DFT results

DFT-r2SCAN run on Mo4Nb3Ti (space group Pmmm, orthorhombic) finished: shear modulus = 54.3 GPa, Young's modulus = 150 GPa, Poisson ratio = 0.38, density = 8.98 g/cm³, hydrostatic bulk modulus = 212 GPa, universal anisotropy index = 1.1